| crystal | symmetry | system | method | remark | result |
|---|---|---|---|---|---|
| HfZrO4 | Pc | substitutional Y on the Zr site (YZr), total magnetization (μB): 1 for q = 0, 0 for q = -1 | DD-r²SCAN | the same atoms are lower as another defect; the host also self-traps holes; such values missed their lab check | vertical valence-band-to-defect transition energy, initial charge 0 2.32 eV |
| c-In2O3 | - | substitutional Se on the O site (SeO), total spin moment of 1 μB in the +3 charge state and 0 μB in the +2 charge state, with a metastable structure in the +3 charge state | HISS | it has rearranged away from the named sites; one charge is never the lowest (negative U); the host also self-traps holes; such values missed their lab check | vertical valence-band-to-defect transition energy, initial charge +3 1.31 eV |
| zinc blende SiC | - | substitutional Cu on the Si site (CuSi), total magnetization (μB): 2 for q = -1, 1 for q = -2 | DFT-r2SCAN | the spin is unsure; such energies were too low in their lab check | E_abs for electron photoemission to the conduction band from q = -2 (vertical) 0.28 eV; vertical PL energy, valence band hole captured by the defect at q = -2 1.44 eV |
| bixbyite Y2O3 | - | substitutional Sc on the Y site (ScY), yttrium site having 6 oxygen neighbours, mean distance 2.28 Å, excess of spin-up over spin-down worth 0 μB at charge 0 and 1 μB at charge -1 | DFT-r2SCAN | such energies were too low in their lab check | E_abs for electron photoemission to the conduction band from q = -1 (vertical) 1.32 eV |